{"compound": "Rh(acac)(CO)* on the Rh(111) surface", "system": "acac: acetylacetonate", "method": "rev-vdW-DF2", "shortest Rh(adsorbate)–Rh(surface) bond length [Å]": 2.45, "d(C_ads–Rh_surf), shortest [Å]": 2.00, "d(O_ads–Rh_surf), shortest [Å]": 2.18, "largest C-C bond length inside the adsorbate [Å]": 1.51, "d_max(Rh-O) within the adsorbate [Å]": 2.15, "d_max(C-O) within the adsorbate [Å]": 1.35}